First-principles data

| Crystal | Symmetry | Theory | E_f [eV/atom] |
|---|---|---|---|
| TiFeNi6 intermetallic | P4/mmm | r2SCAN | -0.26 |